Simulation summary

dissociation of SeO₂F₂ into SeO₂F and F in the gas phase / r2SCAN-D4//ωB97X-D3(BJ) (remark: not checked against measurements) / bond dissociation energy at 0 K 3.24 eV
2D Ga₂Se₃ monolayer of the α-In₂Se₃ structure type, at +1% biaxial strain, in a form with sixfold metals and the middle anion centred (AbCaB), on the polar form's lattice / DFT-LDA (remark: not checked against measurements) / energy relative to the polar form 383.62 meV per 5-atom cell